## Mg-Hf-Rh-Zn compound MgHf$_2$Rh$_4$Zn (R$\bar{3}$m)
DFT-r2SCAN results
real part of the dielectric constant at a wavelength of 633 nm: -6.6
optical dielectric constant (imaginary part, 633 nm): 12

## KLi3TiO4 (P-1)
DFT-r2SCAN results
ΔH$_f$: -2.54 eV/atom

## Cm(IO$_3$)$_3$ (P2$_1$/c)
DFT-r2SCAN results
average electron effective mass: 4.30 m₀

## iron niobium oxide (FeNbO$_4$) (I$\bar{4}$m2)
r²SCAN+U shifted to the HSE06 gap results
n$_{⊥c}$ (λ = 589 nm): 2.37
n (E ∥ c, λ = 589 nm): 2.34

## Sr2Pd5As3 (Ibam)
DFT-r2SCAN results
ΔH$_f$: -0.78 eV/atom

## K$_2$GeO$_2$ (P$\bar{1}$)
DFT-r2SCAN results
m$_h$* (6° from b): 0.94 m₀
hole effective mass along a direction 9° from [1$\bar{1}$1]: 5.5 m₀
hole effective mass along a direction 20° from [10$\bar{1}$]: 7.9 m₀

## C$_{12}$H$_{18}$N$_4$O$_6$ (P2$_1$/c)
r²SCAN+rVV10 results
d$_{NN}$(H–O): 0.99 Å
d$_{NN}$(C–H): 1.08 Å
d$_{NN}$(C–O): 1.22 Å
d$_{NN}$(C–N): 1.29 Å

## Hf2WNi (P4/mmm)
DFT-r2SCAN results
d$_{NN}$(Hf–Ni): 2.80 Å
d$_{NN}$(Hf–W): 2.83 Å

## titanium rhodium germanide (Ti$_2$Rh$_5$Ge) (Pbam)
DFT-r2SCAN results
ε$_2$^inter(0.5 eV): 39
ε$_2$^inter(0.75 eV): 32
ε$_2$^inter(1 eV): 35
ε$_2$^inter(1.25 eV): 29
ε$_2$^inter(1.5 eV): 28
ε$_2$^inter(2 eV): 34

## hafnium rhodium germanide (Hf$_2$Rh$_5$Ge) (Pbam)
DFT-r2SCAN results
intraband plasma frequency: 2.61 eV
square root of the mean-square Fermi velocity: 2.98 ×10⁵ m/s
resistivity–mean free path product (ρλ): 22.7 ×10⁻¹⁶ Ω m²
smallest principal plasma frequency: 1.97 eV
ħω_p (max): 3.13 eV
product of resistivity and electron mean free path along the most favourable axis: 15.5 ×10⁻¹⁶ Ω m²

## tantalum niobium phosphide (TaNbP$_2$) (Imm2)
DFT-r2SCAN results
stiffness coefficient c$_{44}$: 117 GPa
stiffness coefficient c$_{55}$: 118 GPa
stiffness coefficient c$_{66}$: 194 GPa

## lanthanum gold sulfide (La$_5$AuS$_4$) (C2/m)
r²SCAN+rVV10 results
real part of the dielectric constant at a wavelength of 633 nm: -3.5
optical dielectric constant (imaginary part, 633 nm): 3.9

## C$_{10}$H$_{16}$Cl$_4$Se (C2/c)
r²SCAN+rVV10 shifted to the HSE06 gap results
direct absorption onset at α = 1 μm⁻¹: 4.73 eV
computed onset–gap separation (E$_{onset}$ − E$_{gap}$): 0.02 eV
direct absorption onset at α = 10 μm⁻¹: 4.77 eV
linear absorption coefficient (direct transitions, 589 nm): 0.00 per μm
ideal solar cell efficiency for a 0.5 μm thick absorber with direct absorption only: 0.0 %

## lanthanum palladium silicide (LaPd$_4$Si$_{12}$) (Im$\bar{3}$)
DFT-r2SCAN results
shortest Si–Si bond length: 2.35 Å
d$_{NN}$(Pd–Si): 2.44 Å
d$_{NN}$(La–Si): 3.26 Å

## calcium zinc germanide (Ca$_2$ZnGe) (P2$_1$/m)
DFT-r2SCAN results
average QTAIM charge of Ca: 1.35 e
average QTAIM charge of Zn: -0.88 e
average QTAIM charge of Ge: -1.82 e

## Ba5Sr6Ca (Immm)
DFT-r2SCAN results
d$_{NN}$(Ba–Ca): 4.10 Å
d$_{NN}$(Sr–Ca): 4.12 Å
d$_{NN}$(Ba–Sr): 4.25 Å
shortest Ba–Ba bond length: 4.32 Å

## Ta2RhIrGe2 (Pm)
DFT-r2SCAN results
energy above hull (E$_{hull}$): 0.0 meV/atom
cohesive energy (E$_{coh}$): 6.70 eV/atom
mass density: 12.59 g/cm3
ΔE$_f$ with SOC: -0.661 eV/atom

## Cu$_3$NbTe$_2$S$_2$ (Cmm2)
GW (G₀W₀@r²SCAN) results
computed E$_g$ (direct): 2.18 eV
Z(VBM): 0.73
quasi-particle pole strength at the conduction band bottom: 0.74
computed E$_g$ (with SOC): 1.66 eV
computed lowest direct energy gap with spin–orbit effects: 2.18 eV

## barium rhodium gold chloride (Ba$_4$RhAuCl$_2$) (P2/m)
r²SCAN+rVV10 results
net magnetic moment μ: 0.03 μB per atom

## La-Ru-Ga compound LaRu$_2$Ga$_2$ (I4/mmm)
DFT-r2SCAN results
ρλ product along the least favorable axis: 18.4 ×10⁻¹⁶ Ω m²

## barium iron osmium phosphide (BaFeOsP$_2$) (I$\bar{4}$m2)
DFT-r2SCAN results
magnitude of m$_s$(Fe) with SOC: 2.01 Bohr magnetons

## La8RuZn2 (C2/m)
DFT-r2SCAN results
400–700 nm absorption cross section per volume of a sphere in water in the small-particle limit: 16 μm²/μm³
700–1350 nm absorption cross section per volume of a sphere in water in the small-particle limit: 4.0 μm²/μm³

## La-Pd-Ag compound LaPdAg (Pnma)
DFT-r2SCAN results
La 5d electron count per atom (filled states): 2.1
centroid of the occupied La 5d PDOS (E$_F$ = 0): -2.34 eV
La 4f electron count per atom (filled states): 0.2
centroid of the occupied La 4f PDOS (E$_F$ = 0): -2.38 eV
Pd 4d electron count per atom (filled states): 9.3
centroid of the occupied Pd 4d PDOS (E$_F$ = 0): -3.17 eV

## double perovskite Ca$_2$MgWO$_6$
DFT-r2SCAN results
Mg quadrupolar coupling constant C$_Q$ (absolute value): 1.28 MHz
max. NQR freq. (Mg): 0.370 MHz
EFG V$_{zz}$ (W): -3.44 ×10²¹ V/m²
EFG asymmetry parameter η at the W site: 0.45